Calculations on Pt(Ta) in TaCr₂ (Fd-3m, #227) (1 out of 8) with HSE06 yield an energy of substitution of -0.13 eV.
With LDA, we obtain for Ir substituting for Ni in a sheet of NiS2 (1 in 8) a work function of 5.52 eV.